r²SCAN+SOC predicts that arsenic substituting for tin (As_{Sn}) in SnV3 (P4/mmm) (1-in-8 replacement) has a density of states N(E) averaged over approximately E_F ± 0.4 eV of 0.851 states/eV per atom.
HSE06 predicts that a neutral calcium-on-platinum antisite defect (CaPt) (site 3 of 4) in Pt7HfCa2P3 (I-4m2) (26 atoms per supercell) has a density of states N(E) averaged over approximately E_F ± 0.4 eV of 0.288 states/eV per atom.
HSE06 predicts that a neutral germanium interstitial (Ge_{i}) in AuLaCaGe (F-43m) (32 atoms per supercell) has a density of states N(E) averaged over approximately E_F ± 0.4 eV of 0.282 states/eV per atom.
optB88-vdW gives a substitutional tin dopant (SnAg) in 2H-metallic silver (1-in-36 replacement) (remark: doubtful) a density of states N(E) averaged over approximately E_F ± 0.4 eV of 0.265 states/eV per atom.
HISS predicts that NbB2 (P-3m1) has a density of states N(E) averaged over approximately E_F ± 0.4 eV of 0.277 states/eV per atom.
rVV10 predicts that iodine substituting for tellurium (ITe) (site 2 of 3) in 1T'-tantalum(IV) telluride (1-in-18 replacement) (remark: doubtful: the cells may differ in a second way, such as a distortion that only some of them made, so their differences needn't come from the stated change) has a density of states N(E) averaged over approximately E_F ± 0.4 eV of 0.413 states/eV per atom.
PBEsol gives a neutral barium vacancy (VBa) in HfScBa2O6 (Fm-3m) (30 atoms per supercell) a density of states N(E) averaged over approximately E_F ± 0.4 eV of 0.880 states/eV per atom.
r2SCAN gives Sb substituting for Ge in Cu2Sb-type MnAlGe (P4/nmm) (1 in 8) a density of states N(E) averaged over approximately E_F ± 0.4 eV of 0.353 states/eV per atom, an electron spin polarization in an energy window around E_F of 21.03 %, a total spin magnetic moment of the cell of 20.23 Bohr magnetons and a largest local spin magnetic moment μ_spin of 2.978 Bohr magnetons.
LDA predicts that a neutral nitrogen vacancy (VN) (site 2 of 3) in TiZr5N6 (P-3m1) (36 atoms per supercell) has a density of states N(E) averaged over approximately E_F ± 0.4 eV of 0.365 states/eV per atom.
r²SCAN-L gives a neutral In-on-Mg antisite in SrMg2In9 (P4/mmm) (24-atom cell) a density of states N(E) averaged over approximately E_F ± 0.4 eV of 0.443 states/eV per atom.
HSE06 gives BiSc2Se (C2/m) a density of states N(E) averaged over approximately E_F ± 0.4 eV of 0.401 states/eV per atom, a G_Hill of 45.59 GPa, a Hill Young's modulus E_H of 113.8 GPa, a Hill-averaged Poisson ratio of 0.248, a polycrystalline longitudinal sound velocity of 4.496 km/s and a S-wave velocity of the polycrystalline material of 2.603 km/s.
r²SCAN+rVV10 predicts that sodium substituting for zirconium (NaZr) (site 1 of 2) in TaZr4Hf3N8 (R-3m) (1-in-8 replacement) has a density of states N(E) averaged over approximately E_F ± 0.4 eV of 0.278 states/eV per atom.